DFT results

Q: What does r2SCAN give for BiCuRb2Cs3Sb (space group R3m) (at 6 GPa)?
A: The mean electron mass is 0.43 m_e.

Q: What does r2SCAN give for PdCoFe2 (space group P-6m2)?
A: The net moment is 2.01 μB/atom.

Q: What does HSE06 give for Al2Pt5U (space group I4/mmm)?
A: The computed band gap is 0.00 eV.

Task: estimate the LDA result for Al4CdSb4Se (space group R3m) (+1.2% uniaxial strain along [11-20]).
Answer: computed band gap 0.72 eV